First-principles data

substitutional Fe on the W site next to Se vacancy in freestanding 2H-WSe2 monolayer | r²SCAN+rVV10+SOC (remark: such values missed their lab check) | (1+/0) thermodynamic transition level above the valence band edge: -0.07 eV | (1+/0) thermodynamic transition level below the conduction band edge: 1.49 eV | Fermi-level position of the +1/0 charge-state transition, with the vacuum level as zero: -5.16 eV | (0/1-) thermodynamic transition level above the valence band edge: 0.91 eV | (0/1-) thermodynamic transition level below the conduction band edge: 0.51 eV | Fermi-level position of the 0/-1 charge-state transition, with the vacuum level as zero: -4.18 eV
β-trisilicon tetranitride, iron replacing silicon (Fe_Si), spin state with total moment 4 μB for defect charge 0 and 5 μB for defect charge -1 | DFT-r2SCAN (remark: the spin is unsure; may be a broken-symmetry spin state; this method missed its lab check) | (0/1-) thermodynamic transition level above the valence band edge: 0.58 eV | (0/1-) thermodynamic transition level below the conduction band edge: 4.41 eV
H on S's site in free-standing monolayer 2H-WS2 | DFT-HSE06 (remark: such values missed their lab check) | (1+/0) thermodynamic transition level above the valence band edge: 0.71 eV | (1+/0) thermodynamic transition level below the conduction band edge: 1.65 eV | Fermi-level position of the +1/0 charge-state transition, with the vacuum level as zero: -5.40 eV | (0/1-) thermodynamic transition level above the valence band edge: 1.84 eV | (0/1-) thermodynamic transition level below the conduction band edge: 0.52 eV | Fermi-level position of the 0/-1 charge-state transition, with the vacuum level as zero: -4.27 eV
C_B next to an adsorbed H atom in freestanding single-layer h-BN | r²SCAN+rVV10+SOC (remark: the same atoms are lower as another defect; such values missed their lab check) | (2+/0) thermodynamic transition level above the valence band edge: -0.99 eV | Fermi-level position of the +2/0 charge-state transition, with the vacuum level as zero: -7.03 eV
m-hafnium dioxide, silver interstitial defect (Ag_i), most favourable atomic arrangement for each defect charge | DD-r²SCAN (remark: not checked against measurements) | (2+/1+) thermodynamic transition level above the valence band edge: 1.94 eV | rate of change with pressure of ET − EV for the (+2/+1) level: 1 meV/GPa | shift per unit pressure of the (+2/+1) trap depth measured from the conduction band edge, EC − ET: 7 meV/GPa
wurtzite AlN (space group P63mc), Ta on Al's site, in its lowest form at each charge | DFT-r2SCAN (remark: not checked against measurements) | (1+/0) thermodynamic transition level above the valence band edge: 3.49 eV | rate of change with pressure of ET − EV for the (+1/0) level: 4 meV/GPa | shift per unit pressure of the (+1/0) trap depth measured from the conduction band edge, EC − ET: 38 meV/GPa
As on S's site in free-standing monolayer 2H-MoS2 | r²SCAN+rVV10 (remark: such values missed their lab check) | (0/1-) thermodynamic transition level above the valence band edge: 0.50 eV | (0/1-) thermodynamic transition level below the conduction band edge: 1.27 eV | Fermi-level position of the 0/-1 charge-state transition, with the vacuum level as zero: -5.66 eV
B_Te in free-standing monolayer 2H-MoTe2 | dielectric-dependent range-separated hybrid r²SCAN (remark: such values missed their lab check) | (1+/0) thermodynamic transition level above the valence band edge: 0.20 eV | (1+/0) thermodynamic transition level below the conduction band edge: 1.70 eV | Fermi-level position of the +1/0 charge-state transition, with the vacuum level as zero: -5.20 eV | (0/1-) thermodynamic transition level above the valence band edge: 0.86 eV | (0/1-) thermodynamic transition level below the conduction band edge: 1.04 eV | Fermi-level position of the 0/-1 charge-state transition, with the vacuum level as zero: -4.54 eV
GaAl7N8 (space group Cm), Pt on Al's site, an ordered alloy, on the 2a site with 4 N neighbours at a mean 1.90 Å | DD-RSH-CAM (remark: spin-orbit coupling matters here, and is left out; less sure for a partly filled d or f shell; a charge may not be stable) | (3+/2+) thermodynamic transition level above the valence band edge: 0.27 eV | (3+/2+) thermodynamic transition level below the conduction band edge: 5.71 eV
substitutional S on the Ga site in freestanding GaS monolayer | r²SCAN+rVV10+SOC (remark: such values missed their lab check) | (1-/2-) thermodynamic transition level above the valence band edge: 2.91 eV | (1-/2-) thermodynamic transition level below the conduction band edge: -0.11 eV | Fermi-level position of the -1/-2 charge-state transition, with the vacuum level as zero: -3.58 eV
an adatom of Zr on free-standing monolayer 1T-ZrSe2 | dielectric-dependent range-separated hybrid r²SCAN (remark: such values missed their lab check) | (0/1-) thermodynamic transition level above the valence band edge: 1.34 eV | (0/1-) thermodynamic transition level below the conduction band edge: 0.48 eV | Fermi-level position of the 0/-1 charge-state transition, with the vacuum level as zero: -5.15 eV | (1-/2-) thermodynamic transition level above the valence band edge: 1.58 eV | (1-/2-) thermodynamic transition level below the conduction band edge: 0.24 eV | Fermi-level position of the -1/-2 charge-state transition, with the vacuum level as zero: -4.91 eV
4H-carborundum, nickel interstitial defect (Ni_i), most favourable atomic arrangement for each defect charge | DFT-r2SCAN (remark: one charge would lose its carrier to a band; not checked against measurements) | (2+/1+) thermodynamic transition level above the valence band edge: -0.18 eV | rate of change with pressure of ET − EV for the (+2/+1) level: 8 meV/GPa | shift per unit pressure of the (+2/+1) trap depth measured from the conduction band edge, EC − ET: -6 meV/GPa